{"compound": "orthorhombic Y2SbSe", "space_group": "Pmmn", "method": "r2SCAN+rVV10", "real part of the dielectric constant at a wavelength of 633 nm": 5.5, "imaginary relative permittivity (2nk) at 633 nm": 4.1}